## the gas-phase dissociative electron attachment e⁻ + InH2(NiPr2) → InH2 + NiPr2⁻
r²SCAN-D4//ωB97X-D3(BJ) results
remark: not checked against measurements
thermochemical reaction threshold ΔE(0 K): 1.76 eV

## β-Si3N4(0001) with 6.0 OH and 6.0 NH per nm², carrying the product of O-H* + Ru(tmm)(CO)3 → O-Ru(CO)3(tmm·H)*, reaction Ru(CO)3(tmm·H)* + H2 → Ru(CO)2(tmm·H)(H2)* + CO, 1.50 nm² cell, gas at 10 Pa
transition-state theory on r²SCAN+rVV10 results
remark: not checked against measurements; a lower path may exist; the ligand could probably leave far faster unaided; the slab has a lower form
Arrhenius activation energy referenced to the adsorbed state at 250 °C: 1.18 eV
log10 of the first-order pre-exponential factor for reaction of the adsorbed species in s⁻¹ at 250 °C: 13.5
log10 k_fwd (k_fwd in s⁻¹, adsorbed reactant) at 250 °C: 2.1
log kb (base 10, backward reaction, s⁻¹) at 250 °C: 10.4
log10 of the reaction probability per impingement at T = 250 °C: -10.8

## supported Cu_6 cluster on bare GaAs(110), unreacted with the surface
HSE06+D3(BJ)//r²SCAN+rVV10 results
remark: the same calculation in r2SCAN+rVV10 missed its lab check; an atom lies within the surface; a larger cell may hold a lower, longer shape; rests on an intact structure that is metastable against reacting with the surface; the flat form isn't level
energy of the heaped or upright form less the flat-lying form: -0.74 eV

## non-polar orthorhombic (Pbcn) HfO2 with Se on 6.25% of the anion sites, stress-free, Hf32O60Se4 cell
r²SCAN+rVV10 results
remark: not checked against measurements
min(apc, bpc, cpc): 5.032 Å
intermediate-length cell edge in the pseudocubic setting: 5.237 Å
largest pseudocubic lattice parameter: 5.730 Å

## polar orthorhombic (Pca21) HfO₂ with Al on 6.25% of the cation sites and F on 3.12% of the anion sites, stress-free, one quasi-random Hf30Al2O62F2 cell, uniform polarization reversal with oxygen crossing the cation planes, through Pbcm
PBEsol results
remark: the same calculation in r2SCAN+rVV10 missed its lab check; real films switch at far lower fields
intrinsic coercive field for forward switching, from the steepest slope of the energy path: 15.9 MV/cm
backward-switching intrinsic Ec, from the steepest gradient of the energy–polarization path: 14.0 MV/cm

## cubic boron nitride (space group F-43m, No. 216), Ruᵢ
DD-RSH-CAM results
remark: a lower state may be missing; this method missed its lab check
most positive stable charge state: 2 e
minimum stable charge state: -2 e

## m-hafnia, (N_{O}–Al_{Hf}) defect complex, charge +1, spin 1/2, on the O site with 3 Hf at a mean 2.08 Å, about C1 symmetry, nucleus: Hf with 7 O at 2.03 to 2.27 Å, 4.38 Å from the atom with the most spin
PBEsol on HSE06 geometries results
remark: this charge is never the stable one
Voronoi spin population of the atom: 0.003 electrons

## Rh adatom on bare TiN(100), unreacted with the surface
RPBE results
remark: the same calculation in r2SCAN+rVV10 missed its lab check
binding energy relative to the free atom (positive = bound): 3.22 eV

## monoclinic zirconium dioxide, (N_{O}–C_{O}) defect complex, in its lowest form at each charge
HSE06 results
remark: not checked against measurements
lowest of the three principal elastic dipole components, charge +1, Fermi level pinned to the VBM (positive = lattice dilation): -4.3 eV
elastic dipole P_mid (intermediate eigenvalue, positive for outward expansion of the crystal), charge +1, EF = VBM: 2.6 eV
largest principal value of the elastic dipole tensor in charge state +1 with the Fermi level at the VBM (positive for lattice expansion): 5.2 eV

## Si-on-Co antisite defect 3.8 Å under the Si-terminated (111) face of CoSi₂
r²SCAN+rVV10 on rescaled rev-vdW-DF2 geometries results
remark: the same calculation in rev-vdW-DF2 missed its lab check on pure metals; the thin clean slab is slightly more stable with its upper planes slid
Si_Co defect formation energy (μ_Si from solid Si, μ_Co from ferromagnetic bulk Co): 1.70 eV

## cubic molybdenum (space group Im-3m, No. 229), freestanding NW (wire axis ∥ [111], D = 1.18 nm), 19 atoms per repeat
r²SCAN results
remark: not checked against measurements
energy per atom relative to the bulk crystal at 0 K: 1.069 eV per atom
excess energy per unit nominal surface area at 0 K: 3.22 J m⁻²

## RuAl (space group Pm-3m), Mo migration by the vacancy mechanism, on Al's site, paired with a vacancy of Al
r²SCAN results
net Bader charge of the Mo atom in the transition state: 0.85 e
Mo magnetic moment at the saddle point: 0.0 μB
V_rel (saddle point): 3.4 Å3
d_min(Mo-Ru) at the TS: 2.32 Å

## Cu(111) slab with an adatom, reaction Cu* + 2 Htfac(g) → Cu(tfac)2(g) + H2(g) (tfac = trifluoroacetylacetonate) at the added Cu atom (originally bonded to 3 Cu), 1.37 nm² cell
RPBE//r²SCAN+rVV10 results
remark: not checked against measurements
overall reaction energy, normalised to the number of atoms removed: 0.43 eV

## gaseous TiCl3Br, name: bromotrichlorotitanium
B2GP-PLYP-D3(BJ)//ωB97X-D3(BJ) results
remark: not checked against measurements
adiabatic ionisation potential (AIP): 10.78 eV
vertical electron affinity: 2.10 eV
AEA: 2.64 eV
vertical detachment energy (VDE) of the anion: 2.99 eV

## non-crystalline InGaZnO₄, O atom (bonded to 2 In and 1 Ga; 3.25 Å from the defect) at an O vacancy (charge 0; the missing O was bonded to 2 In, 1 Ga and 1 Zn; nearest metals Ga at 1.4 Å, In at 2.0 Å, Zn at 2.5 Å, In at 2.7 Å and Zn at 3.2 Å)
HSE06 on r²SCAN geometries results
remark: such values missed their lab check; a learned potential made the glass
C_Q (e²qQ/h) of ¹⁷O: 6.12 MHz

## gaseous GaF(OH)2, name: fluorodihydroxogallium
r²SCAN-D4//ωB97X-D3(BJ) results
remark: not checked against measurements
vertical ionization energy: 11.46 eV
adiabatic ionisation potential (AIP): 11.23 eV
vertical electron affinity: 0.21 eV
AEA: 1.04 eV
vertical detachment energy (VDE) of the anion: 2.37 eV

## adsorbate-free Si(001)-(2×1), reaction PH3(g) → PH2* + H* (dissociative adsorption; PH2 goes to the Si atom and H to the Sb atom) at the two atoms of one dimer (bare Si and bare Sb), 2.36 nm² cell
r²SCAN+rVV10 results
length of the newly formed P-Si bond in the product: 2.27 Å
length of the newly formed H-Sb bond in the product: 1.70 Å

## CH₂CO* → CH₂* + CO* on Ir(211)
harmonic transition-state theory on RPBE//rev-vdW-DF2 results
remark: the saddle is mainly another motion than the bond's breaking
log10 of the rate constant of the forward reaction in s⁻¹ at 200 °C: 12.4
log10 of the rate constant of the forward reaction in s⁻¹ at 300 °C: 12.4
log10 of the rate constant of the forward reaction in s⁻¹ at 400 °C: 12.4
log10(k_rev/s⁻¹) at 300 °C, per site at unit coverages: -0.4
base-10 logarithm of the reactive sticking coefficient at 300 °C: 0.0

## glassy SiO₂, one CO2 molecule, at one cell's bottleneck, in a ring of 9 Si and 9 O atoms, centred 2.19 Å from the nearest atom of the undisturbed glass, closest contact C to O 2.53 Å, at the transition state
r²SCAN+rVV10 results
remark: a learned potential made the glass
highest harmonic normal-mode frequency of the gas species with the glass network fixed: 2420 cm-1
rigid-host harmonic frequency ω of guest mode 2 (in descending order of frequency): 1360 cm-1
3rd highest harmonic normal-mode frequency of the gas species with the glass network fixed: 630 cm-1
ω_harm of the guest (4th highest mode, fixed host): 620 cm-1
ω_harm of the guest (5th highest mode, fixed host): 260 cm-1
ω_harm of the guest (6th highest mode, fixed host): 210 cm-1

## gaseous AuO⁺, triplet, cation of: gold monoxide
ωB97X-D3(BJ) results
energy of zero-point vibrations: 0.026 eV
harmonic vibrational frequency: 423 cm-1

## 4H-silicon carbide (space group P6₃mc, No. 186), Ag_{Si}, on the hexagonal site of Si, net spin 1 μB at charge -2 and 0 μB at charge -3, in a metastable form at charge -3
r²SCAN results
remark: such values missed their lab check
energy released on relaxing charge state -2 from the equilibrium geometry of charge state -3 to its own: 0.23 eV
Huang–Rhys factor in charge state -2, starting from the geometry of charge state -3: 2.9
effective vibrational quantum ħΩ at charge -2 along the generalized coordinate Q between charge states -2 and -3: 64 meV
energy released on relaxing charge state -3 from the equilibrium geometry of charge state -2 to its own: 0.24 eV
Huang–Rhys factor in charge state -3, starting from the geometry of charge state -2: 3.0
effective vibrational quantum ħΩ at charge -3 along the generalized coordinate Q between charge states -2 and -3: 67 meV

## gas-phase reaction HfCl(NMe2)3 → HfCl(NMe2)2 + NMe2
ωB97M-V//PBE0-D3(BJ) results
remark: not checked against measurements
reaction enthalpy for bond cleavage at 298 K: 402.8 kJ/mol
Gibbs energy change on reaction at 298 K and 1 bar: 343 kJ/mol
Gibbs energy change on reaction at 500 K and 1 bar: 302 kJ/mol
Gibbs energy change on reaction at 700 K and 1 bar: 262 kJ/mol

## diamond-cubic germanium, (Fᵢ–Al_{Ge}) defect complex, at the measured lattice, charge -2, atom: Ge with 3 Ge at 2.41 to 2.47 Å, 1 Al at 2.45 Å and 1 F at 2.81 Å, 2.4 Å from the defect
r²SCAN results
ground-state partial charge on germanium from Bader analysis: -0.41 e
defect-induced change in the Bader charge on germanium: -0.41 e

## formation of the [Cu(OH)₂]⁻ anion by H⁺ release from aqueous [Cu(OH)(H₂O)]
r²SCAN-D4/SMD//B3LYP-D4 with no outer waters and a literature proton hydration energy results
remark: the same calculation in ωB97M-V/SMD missed its lab check; the method's mean absolute error on like measurements is 4.0 log units
acid dissociation exponent at 25 °C: 8.7

## B13C2 (space group R-3m)
optB88-vdW//rev-vdW-DF2 results
remark: not checked against measurements
ΔEf: -0.10 eV per atom

## polar orthorhombic (Pca21) Hf0.5Zr0.5O2 with Ce on 6.25% of the cation sites, (001) film at +1% biaxial strain, one quasi-random Hf15Zr15Ce2O64 cell, uniform polarization reversal with the polar and spacer layers swapping roles
r²SCAN+rVV10 results
anion switching displacement relative to the cations (mean): 0.539 Å
effective charge per anion over the polarization reversal path: -1.91 e

## the gas-phase ion-pair formation e⁻ + CHClBrI → CHClI⁺ + Br⁻ + e⁻
ωB97M-V//ωB97X-D3(BJ) results
remark: not checked against measurements
thermochemical reaction threshold ΔE(0 K): 7.20 eV

## bare AlN(10-10), surface Al atom (bonded to 3 N, and to C of the adsorbate; 0.1 Å above the adsorbate-free surface's top heavy atom; one of 2 alike) beside reacted GaMe3 (split into CH3Ga (on Al and N) and 2 × CH3 (on Al)), coverage 1.08 per nm²
r²SCAN on r²SCAN+rVV10 geometries results
remark: other products may be lower
initial-state Bader charge of Al (no core hole): 2.37 e
Bader charge of Al with the core hole (hole charge included): 2.56 e

## aqueous species Ni(HO₂)₃(H₂O)₃⁻, octahedral, triplet, ligand bound by 3 O, protonated at O ×3; ligand, in any protonation state: peroxide
B3LYP-D4/C-PCM with no outer waters results
minimum Ni–O_ligand bond length: 2.039 Å
longest bond length from Ni to the ligand's O: 2.048 Å
min. Ni–water bond length: 2.139 Å
longest Ni–OH2 bond length: 2.187 Å

## gas-phase dissociation Te(tBu)F⁻ → TeF + tBu⁻
ωB97M-V//ωB97X-D3(BJ) results
remark: not checked against measurements
ΔE of dissociation at 0 K: 3.24 eV

## wurtzite GaN (space group P63mc), Pt on Ga's site, net spin 2 μB at charge -1 and 1 μB at charge -2
r²SCAN results
remark: one charge would lose its carrier to a band; such values missed their lab check
energy released on relaxing charge state -1 from the equilibrium geometry of charge state -2 to its own: 0.77 eV
Huang–Rhys factor in charge state -1, starting from the geometry of charge state -2: 41
effective vibrational quantum ħΩ at charge -1 along the generalized coordinate Q between charge states -1 and -2: 16 meV
energy released on relaxing charge state -2 from the equilibrium geometry of charge state -1 to its own: 0.67 eV
Huang–Rhys factor in charge state -2, starting from the geometry of charge state -1: 36
effective vibrational quantum ħΩ at charge -2 along the generalized coordinate Q between charge states -1 and -2: 15 meV

## atomic B adsorbed on Si-terminated C54-TiSi2(111)
RPBE//rev-vdW-DF2 results
remark: the same calculation in rev-vdW-DF2 missed its lab check; the surface itself rearranges
reaction energy of formation from gaseous BH₃ and gaseous H₂: -0.47 eV